- Zn2Ga2O5 (space group Imm2): r2SCAN volume 12.9 Å³ per atom